1. rhombohedral TaHSeS (R3m, No. 160): r²SCAN+rVV10 shifted to the HSE06 gap long-wavelength limit of the optical refractive index n∞ 3.07, high-frequency dielectric constant ε∞ 9.43, real refractive index (589 nm) 3.36, optical birefringence (λ → ∞) 0.310, birefringence (λ = 589 nm) 0.421, absorption threshold for vertical transitions at α = 1 μm⁻¹ 2.78 eV
2. RbKSn2Bi2 (P3m1): r²SCAN+rVV10 shifted to the HSE06 gap long-wavelength limit of the optical refractive index n∞ 3.89, high-frequency dielectric constant ε∞ 15.2, real refractive index (589 nm) 4.18, optical birefringence (λ → ∞) 0.411, birefringence (λ = 589 nm) 1.651, absorption threshold for vertical transitions at α = 1 μm⁻¹ 0.26 eV
3. tetragonal Mg3UN4 (I4/mmm, No. 139): r²SCAN shifted to the HSE06 gap + spin-orbit coupling long-wavelength limit of the optical refractive index n∞ 2.48, high-frequency dielectric constant ε∞ 6.14, real refractive index (589 nm) 2.60, optical birefringence (λ → ∞) 0.071, birefringence (λ = 589 nm) 0.047, absorption threshold for vertical transitions at α = 1 μm⁻¹ 2.87 eV
4. monoclinic Li3TaO4 (P2/c, No. 13): r²SCAN shifted to the HSE06 gap long-wavelength limit of the optical refractive index n∞ 1.91, high-frequency dielectric constant ε∞ 3.64, real refractive index (589 nm) 1.94, optical birefringence (λ → ∞) 0.052, birefringence (λ = 589 nm) 0.055, Abbe number (νd) 43